Simulation summary

Within r2SCAN+rVV10 on rescaled r2SCAN geometries, one argon atom captured by a single vacancy in molybdenum (Im-3m, cubic) (Ar adjacent to 14 Mo, incl. vacancy formation, μ_Ar from Ar(g)) (remark: not checked against measurements) is found to have a solution energy E_sol excluding zero-point energy of 8.35 eV and a ZPE-corrected solution energy (ZPE from r2SCAN) of 8.38 eV. Within a mean-field microkinetic model on r2SCAN+rVV10//rev-vdW-DF2 (worse than guessing on published processes), the thermal ALD cycle Ni(CH2CHCH2)2 → purge → SiH3CH3 → purge for NiSi on the Ni/Si-terminated (111) surface of NiSi (doses: 10 Pa for 2 s then 100 Pa for 10 s, with 5 s purges) (remark: this model missed its lab check; growth from the precursor alone may be false; the model has no sink for the precursor's carbon, so any that stays limits growth; no growth of NiSi, with solid C favoured; that may be false, as this functional puts deposition too far uphill; not yet steady) is found to have a net GPC (Ni, 200 °C) of 0.025 atoms/nm² and a net GPC (Si, 200 °C) of 0.013 atoms/nm².